First-principles data

## gas-phase dissociative ionization e⁻ + SiMe3(Me-amd) → SiMe3 + Me-amd⁺ (rearranged) + 2 e⁻, Me-amd: N,N'-dimethylacetamidinato
PBE0-D3(BJ)//ωB97X-D3(BJ) results
remark: not checked against measurements
thermodynamic threshold (T = 0 K): 12.08 eV

## gas-phase dissociative ionization e⁻ + Ru(OMe)2 → Ru(OMe)⁺ + OCH3 + 2 e⁻
ωB97M-V//ωB97X-D3(BJ) results
remark: not checked against measurements
thermodynamic threshold (T = 0 K): 10.61 eV

## gas-phase dissociative ionization e⁻ + GaCl3(NCMe) → GaCl3 + MeCN⁺ + 2 e⁻, NCMe: acetonitrile
ωB97M-V//ωB97X-D3(BJ) results
remark: not checked against measurements
thermodynamic threshold (T = 0 K): 12.76 eV

## gas-phase CHF2CHF⁺ production via e⁻ + CF3CHFCHF2 → CHF2CHF⁺ + CF3 + 2e⁻, parent molecule: 1,1,1,2,3,3-hexafluoropropane
B2GP-PLYP-D3(BJ)//ωB97X-D3(BJ) results
remark: this method's mean absolute error is over its lab check's limit
thermodynamic threshold (T = 0 K): 13.18 eV

## e + SnF4(PH3) → F + SnF3(PH3)+ + 2e (dissociative ionization, gas phase)
PBE0-D3(BJ)//ωB97X-D3(BJ) results
remark: not checked against measurements
thermodynamic threshold (T = 0 K): 12.20 eV

## gas-phase EI fragmentation pathway SiF4 + e⁻ → SiF3 + F⁺ + 2e⁻
CCSD(T)//ωB97X-D3(BJ) results
remark: not checked against measurements
thermodynamic threshold (T = 0 K): 24.42 eV

## gas-phase dissociative electron attachment e⁻ + 4-ClC6H4NH2 → C6H4Cl (SMILES Clc1cc[c]cc1) + NH2⁻, parent molecule: 4-chloroaniline
r2SCAN-D4//ωB97X-D3(BJ) results
remark: not checked against measurements
thermodynamic threshold (T = 0 K): 3.67 eV

## gas-phase dissociative ionization e⁻ + CNMe → NMe + C⁺ + 2 e⁻, parent molecule: methyl isocyanide
ωB97M-V//ωB97X-D3(BJ) results
thermodynamic threshold (T = 0 K): 20.10 eV

## gas-phase DEA channel Se(OH) + e⁻ → Se⁻ + OH
PBE0-D3(BJ)//ωB97X-D3(BJ) results
remark: not checked against measurements
thermodynamic threshold (T = 0 K): 0.83 eV

## gas-phase dissociative ionization e⁻ + Sb(NMe2) → Sb + NMe2⁺ + 2 e⁻
r2SCAN-D4//ωB97X-D3(BJ) results
remark: not checked against measurements; a ground state's spin is unsure; the ion is taken intact, though it has a lower isomer
thermodynamic threshold (T = 0 K): 10.39 eV

## gas-phase EI fragmentation pathway SiCl3(OCH2CF3) + e⁻ → SiCl2(OCH2CF3) + Cl⁺ + 2e⁻
r2SCAN-D4//ωB97X-D3(BJ) results
remark: not checked against measurements
thermodynamic threshold (T = 0 K): 17.67 eV

## electron-impact fragmentation of FeH(CO) gas into the cation Fe(CO)⁺ and the atomic anion H⁻
ωB97M-V//ωB97X-D3(BJ) results
remark: not checked against measurements; unsure, as CCSD(T) disagrees
thermodynamic threshold (T = 0 K): 8.81 eV

## gas-phase dissociative electron attachment e⁻ + GaH2(OiPr) → GaH(OiPr)⁻ + H
r2SCAN-D4//ωB97X-D3(BJ) results
remark: not checked against measurements
thermodynamic threshold (T = 0 K): 1.77 eV

## electron-induced ion-pair dissociation of gaseous In(O)H into H⁻ and a weakly bound InO⁺ complex
CCSD(T)//ωB97X-D3(BJ) results
remark: not checked against measurements
thermodynamic threshold (T = 0 K): 10.71 eV

## gas-phase dissociative electron attachment e⁻ + SiMe2(SMe) → SiMe2 + SMe⁻
ωB97M-V//ωB97X-D3(BJ) results
remark: not checked against measurements
thermodynamic threshold (T = 0 K): 0.76 eV

## e + WO2 → O + WO+ + 2e (dissociative ionization, gas phase)
CCSD(T)//ωB97X-D3(BJ) results
remark: not checked against measurements; a large triples correction
thermodynamic threshold (T = 0 K): 14.68 eV

## gas-phase dissociative electron attachment e⁻ + SiH(OEt)3 → SiH(OEt)2 + OEt⁻
ωB97M-V//ωB97X-D3(BJ) results
remark: not checked against measurements
thermodynamic threshold (T = 0 K): 3.67 eV

## gas-phase dissociative ionization e⁻ + BeMe2 → BeMe + CH3⁺ + 2 e⁻
ωB97M-V//ωB97X-D3(BJ) results
remark: not checked against measurements
thermodynamic threshold (T = 0 K): 13.88 eV

## Cl atom elimination from B(SiH3)Cl2 upon gas-phase electron capture to leave the B(SiH3)Cl⁻ anion
PBE0-D3(BJ)//ωB97X-D3(BJ) results
remark: not checked against measurements; a ground state's spin is unsure
thermodynamic threshold (T = 0 K): 4.02 eV

## F⁻ production by DEA to gas-phase AsF3 with AsF2 as the neutral fragment
PBE0-D3(BJ)//ωB97X-D3(BJ) results
remark: not checked against measurements
thermodynamic threshold (T = 0 K): 1.61 eV

## F⁻ production by DEA to gas-phase SbF3 with SbF2 as the neutral fragment
CCSD(T)//ωB97X-D3(BJ) results
remark: not checked against measurements
thermodynamic threshold (T = 0 K): 1.71 eV

## gas-phase dissociative ionization e⁻ + Mo(PhEt)(CO) → Mo(PhEt)⁺ + CO + 2 e⁻, PhEt: ethylbenzene
PBE0-D3(BJ)//ωB97X-D3(BJ) results
remark: not checked against measurements
thermodynamic threshold (T = 0 K): 7.89 eV

## electron-impact fragmentation of GeHCl gas into the cation GeH⁺ and the atomic anion Cl⁻
PBE0-D3(BJ)//ωB97X-D3(BJ) results
remark: not checked against measurements
thermodynamic threshold (T = 0 K): 8.36 eV

## gas-phase dissociative electron attachment e⁻ + SiF2(NMe2) → SiF2 + NMe2⁻
B2GP-PLYP-D3(BJ)//ωB97X-D3(BJ) results
remark: not checked against measurements
thermodynamic threshold (T = 0 K): 1.65 eV